{"formula": "reaction [CH3][N]1[Si]2[N]([CH3])[C]12[CH3]* → cyclo[C(CH3)N(CH3)SiN(CH3)]* on Ru(10-11)", "xc": "harmonic transition-state theory on RPBE//rev-vdW-DF2", "remark": "the barrier may be far too high, as the path may not begin at the reactant's lowest pose; further bonds break past the saddle", "log10 k_b(300 °C) in s⁻¹, backward reaction": 10.1}
{"formula": "SiCl₃N(C(CH₃)(NCH₃))(CH₃)* → Me-amd* + SiCl₃* on the Co/Si-terminated CoSi(100) surface", "case": "Me-amd: N,N'-dimethylacetamidinate", "xc": "harmonic transition-state theory on optB88-vdW//rev-vdW-DF2", "remark": "the same calculation in rev-vdW-DF2 missed its lab check on barriers; DFT didn't follow the whole path", "log10 of the reverse rate constant in s⁻¹ at 300 °C, per site at unit coverages": -4.6, "log10 of the reactive sticking coefficient at 300 °C": 0.0}
{"formula": "fragmentation of adsorbed SiI₂OH into SiI₂ and OH adspecies on Si-terminated t-WSi₂(112)", "xc": "harmonic transition-state theory on optB88-vdW//rev-vdW-DF2", "remark": "the same calculation in rev-vdW-DF2 missed its lab check on barriers; a pose with a barely broken bond is lower; no saddle, as the path falls straight to the products", "log10 of the reverse rate constant in s⁻¹ at 300 °C, per site at unit coverages": 9.8}
{"formula": "IrH(PF₃)₄(ads) → Ir(PF₃)₄(ads) + H(ads) on the Ir(111) surface", "xc": "harmonic transition-state theory on RPBE//rev-vdW-DF2", "remark": "no saddle, as the path falls straight to the products; further bonds break past the saddle", "log10 of the reverse rate constant in s⁻¹ at 300 °C, per site at unit coverages": 10.8, "log10 of the reactive sticking coefficient at 300 °C": -18.9}
{"formula": "decomposition of adsorbed MoOI₄ to adsorbed MoI₄ and adsorbed O on the silicon-terminated (101̄1) face of hexagonal MoSi₂", "xc": "harmonic transition-state theory on r²SCAN+rVV10//rev-vdW-DF2", "remark": "the same calculation in rev-vdW-DF2 missed its lab check on barriers; the surface itself rearranges; the saddle has no imaginary mode on a rigid slab; further bonds break past the saddle", "log10 of the reverse rate constant in s⁻¹ at 300 °C, per site at unit coverages": 3.1}
{"formula": "reaction O2* → 2 O* on Ru/Si-terminated CsCl-type RuSi(110) precovered with 13.4 O per nm²", "case": "0.97 nm² cell", "xc": "harmonic transition-state theory on RPBE//rev-vdW-DF2", "remark": "the surface itself rearranges; the layer rearranges into a lower form than its reference; the layer has a lower arrangement that the search missed; the layer rearranges into a higher form than its reference, and a lower one may exist; may include a further rebuilding of the surface; the path may rise further; only an estimate, as no saddle converged", "log10 of the reverse rate constant in s⁻¹ at 300 °C, per site at unit coverages": -12.3}
{"formula": "surface reaction NH₃_ads → NH₂_ads + H_ads on Rh(111) with 6.0 × 10¹⁴ cm⁻² of preadsorbed N", "case": "1.01 nm² cell", "xc": "harmonic transition-state theory on r²SCAN+rVV10//rev-vdW-DF2", "remark": "the same calculation in rev-vdW-DF2 missed its lab check on clean surfaces' barriers; the layer rearranges into a lower form than its reference; the layer has a lower arrangement that the search missed; the slab's lower magnetic state isn't used", "log10 of the reverse rate constant in s⁻¹ at 300 °C, per site at unit coverages": 4.6}
{"formula": "elementary step Co(CO)₂(NO)* + * → Co(CO)₂* + NO* on Si-terminated CoSi₂(111)", "xc": "harmonic transition-state theory on rev-vdW-DF2", "remark": "this method missed its lab check on barriers; only an estimate, as no saddle converged; a reactant or product has no intact minimum", "log10 of the reverse rate constant in s⁻¹ at 300 °C, per site at unit coverages": 4.0}
{"formula": "SiH₂N(C(CH₃)(NCH₃))(CH₃)* → SiHN(C(CH₃)(NCH₃))(CH₃)* + H* on the Ni/Si-terminated NiSi(111) surface", "xc": "harmonic transition-state theory on RPBE//rev-vdW-DF2", "remark": "the surface itself rearranges; the barrier may be too low, as DFT didn't follow the whole path", "log10 of the reverse rate constant in s⁻¹ at 300 °C, per site at unit coverages": 7.0}
{"formula": "Al–I bond cleavage (Al(CH₃CH(CH₂)CH₃)3I* → Al(CH₃CH(CH₂)CH₃)3* + I*) on the Al/Sc termination of Al₃Sc(111)", "xc": "harmonic transition-state theory on optB88-vdW//rev-vdW-DF2", "remark": "the same calculation in rev-vdW-DF2 missed its lab check on barriers", "log10 of the reverse rate constant in s⁻¹ at 300 °C, per site at unit coverages": 7.9}
{"formula": "reaction SiH3OC(CH3)(CHC(CH3)(O))* → SiH2OC(CH3)(CHC(CH3)(O))* + H* on Sc/Si-terminated ScSi(010) (axes c < a < b)", "xc": "harmonic transition-state theory on optB88-vdW//rev-vdW-DF2", "remark": "the same calculation in rev-vdW-DF2 missed its lab check on barriers; the program warned about an electronic state; it probably has a faster way to split", "log10 of the reverse rate constant in s⁻¹ at 300 °C, per site at unit coverages": 7.5}
{"formula": "reaction MoO₂I₂* + Si* → MoO₂I* + SiI* on the Mo(110) surface", "xc": "harmonic transition-state theory on optB88-vdW//rev-vdW-DF2", "remark": "the same calculation in rev-vdW-DF2 missed its lab check on barriers; a bond is so stretched that an adsorbate may be little more than its pieces", "log10 of the reverse rate constant in s⁻¹ at 300 °C, per site at unit coverages": 8.5}
{"formula": "dissociation of MoO(HCl)(NH)Cl₂* into MoO(NH)Cl₂* and HCl* on Mo/N-terminated β-Mo₂N(001)", "xc": "harmonic transition-state theory on RPBE//rev-vdW-DF2", "remark": "a lower minimum than the products' lies just after the saddle; only an estimate, as no saddle converged", "log10 of the reverse rate constant in s⁻¹ at 300 °C, per site at unit coverages": 12.9}
{"formula": "reaction Ni(EtCp)2* + O* → Ni(cyclo[C(CHCH3)CHCHCHCH])(EtCp)* + OH* on Ni(111)", "xc": "harmonic transition-state theory on r²SCAN+rVV10//rev-vdW-DF2", "remark": "the same calculation in rev-vdW-DF2 missed its lab check on barriers; its magnetic state may differ from rev-vdW-DF2's; the barrier may be too low, as DFT didn't follow the whole path", "log10 of the reverse rate constant in s⁻¹ at 300 °C, per site at unit coverages": -9.3}
{"formula": "W((CH₃)₃CN)2* → W((CH₃)₃CN)* + (CH₃)₃CN* on the W(110) surface", "xc": "harmonic transition-state theory on rev-vdW-DF2", "remark": "this method missed its lab check on barriers; a bond is so stretched that an adsorbate may be little more than its pieces; a ligand is bound by another atom than usual; no saddle, and the path may rise further", "log10 of the reverse rate constant in s⁻¹ at 300 °C, per site at unit coverages": 0.9}
{"formula": "SiH(ads) → H(ads) + Si(ads) on δ-Ni₂Si(100) (Ni-terminated, cell axes b < a < c)", "xc": "harmonic transition-state theory on r²SCAN+rVV10//rev-vdW-DF2", "remark": "the same calculation in rev-vdW-DF2 missed its lab check on barriers; the surface itself rearranges", "log10 of the reverse rate constant in s⁻¹ at 300 °C, per site at unit coverages": 12.2}
{"formula": "surface-mediated loss of the CH₃C(O)CHC(CH₂)O ligand, Cu(CH₃C(O)CHC(CH₂)O)* → Cu* + CH₃C(O)CHC(CH₂)O*, on Al-terminated θ-CuAl₂(001)", "xc": "harmonic transition-state theory on rev-vdW-DF2", "remark": "this method missed its lab check on barriers; the surface itself rearranges", "log10 of the reverse rate constant in s⁻¹ at 300 °C, per site at unit coverages": 4.7}
{"formula": "TiNI₂* + H* -> TiNI* + HI* on N/Ti-terminated TiN (100)", "xc": "harmonic transition-state theory on RPBE//rev-vdW-DF2", "remark": "a lower minimum than the products' lies just after the saddle; only an estimate, as no saddle converged", "log10 of the reverse rate constant in s⁻¹ at 300 °C, per site at unit coverages": 12.5}
{"formula": "elementary step Nb(CH₃)₂Cl* + * → Nb(CH₃)Cl* + CH₃* on Si-terminated NbSi₂(101̄2)", "xc": "harmonic transition-state theory on optB88-vdW//rev-vdW-DF2", "remark": "the same calculation in rev-vdW-DF2 missed its lab check on barriers", "log10 of the reverse rate constant in s⁻¹ at 300 °C, per site at unit coverages": 3.5}
{"formula": "reaction CoH(tmeda)Cl* + H* → Co(tmeda)Cl* + H2* on Al/Co-terminated CoAl(110)", "case": "tmeda: tetramethylethylenediamine", "xc": "harmonic transition-state theory on RPBE//rev-vdW-DF2", "log10 of the reverse rate constant in s⁻¹ at 300 °C, per site at unit coverages": 6.1}
{"formula": "the reaction RhF* → Rh* + F* on Si-terminated MnP-type RhSi(011) (axes b < a < c)", "xc": "harmonic transition-state theory on rev-vdW-DF2", "remark": "this method missed its lab check on barriers", "log10 of the reverse rate constant in s⁻¹ at 300 °C, per site at unit coverages": 3.2}
{"formula": "reaction of Cu(acac)2* with O* to form Cu(CH₃C(O)CHC(CH₂)O)(acac)* and OH* on the Cu(111) surface", "case": "acac: acetylacetonate", "xc": "harmonic transition-state theory on r²SCAN+rVV10//rev-vdW-DF2", "remark": "the same calculation in rev-vdW-DF2 missed its lab check on barriers; the barrier may be too low, as DFT didn't follow the whole path", "log10 of the reverse rate constant in s⁻¹ at 300 °C, per site at unit coverages": 4.4}
{"formula": "reaction Ni(Me-amd)2* → Ni(Me-amd)* + Me-amd* on Al/Ni-terminated NiAl(110) precovered with 4.9 CN per nm²", "case": "1.64 nm² cell, Me-amd: N,N'-dimethylacetamidinate", "xc": "harmonic transition-state theory on RPBE//rev-vdW-DF2", "remark": "the saddle has no imaginary mode on a rigid slab; the barrier may be too low, as DFT didn't follow the whole path; may be too fast, as any rise to the separated fragments isn't counted", "log10 of the reverse rate constant in s⁻¹ at 300 °C, per site at unit coverages": -1.2}
{"formula": "surface reaction Si₃H₈* + Cl* → SiH₃SiH₂SiH₂* + HCl* on the Si-terminated Mo₃Si(110) surface", "xc": "harmonic transition-state theory on optB88-vdW//rev-vdW-DF2", "remark": "the same calculation in rev-vdW-DF2 missed its lab check on barriers; an adsorbate has partly split", "log10 of the reverse rate constant in s⁻¹ at 300 °C, per site at unit coverages": 9.3}